First-principles data

orthorhombic Sb2Se3 (Pnma), interstitial Si
functional: DFT-HSE06
distance from the Si atom to its nearest neighbour, Se (charge +4): 2.22 Å
distance from the Si atom to its nearest neighbour, Se (charge +2): 2.26 Å
distance from the Si atom to its nearest neighbour, Se (charge 0): 2.28 Å